Computed values

When the etch step *OH + *OH → *O + H2O(g) (H2O forming from OH and a neighbouring OH; once the site has reacted with 2 HF) on bare rutile TiO2(110) (1.15 nm² cell) is calculated with RPBE//r2SCAN+rVV10 (remark: not checked against measurements; sensitive to the slab's thickness; the initial surface may have a lower form), the reaction barrier is 1.10 eV and the activation energy of the reverse reaction, measured from the adsorbed products is 0.81 eV.
We ran r2SCAN+rVV10 on the reaction O-H* + Zr(NMe2)4 → O-Zr(NMe2)3* + HNMe2 (Zr(NMe2)4 = tetrakis(dimethylamido)zirconium) at a full inhibitor layer of acetic acid (bound by AcOH + OH* → C2H3O2* + H2O; 3.4 per nm²), less one molecule per cell, on OH-terminated amorphous SiO$_2$ (4.1 OH nm⁻²) (1.45 nm² supercell) (remark: not checked against measurements; from a constrained structure, not a true saddle; one patch of a glass that a learned potential made; the slab has a lower form) and found that its E$_{TS}$ relative to the separated reactants is -0.94 eV and its surface reaction barrier starting from the adsorbed state is 0.07 eV.
When a neutral P atom interacting with a neutral Ba atom in vacuum (unrestricted formalism, lowest electronic state obtained) is calculated with scalar-relativistic r2SCAN, the ⟨S²⟩ at 0.6 Å is 0.76, the ⟨S²⟩ at 0.7 Å is 3.76, the ⟨S²⟩ at 0.8 Å is 3.76, the ⟨S²⟩ at 0.9 Å is 3.76, the ⟨S²⟩ at 1 Å is 3.76 and the ⟨S²⟩ at 1.1 Å is 0.75.
We ran RPBE on a single Ru atom adsorbed on W(211) (remark: the same calculation in r2SCAN+rVV10 missed its lab check on metal adatoms) and found that its adatom adsorption energy E$_{ads}$ (gas-phase atom as zero, negative if bound) is -6.146 eV.